| Formula | Space group | Theory | Width of the hyperbolic range of photon energy [eV] | Chroma C* | Lightness L* | Redness a* | Yellowness b* | Least plasma energy over polarisations [eV] |
|---|---|---|---|---|---|---|---|---|
| Li6GeSbSeS | I4mm | r2SCAN meta-GGA | 1.29 | 23 | 78 | -5 | 23 | 0.67 |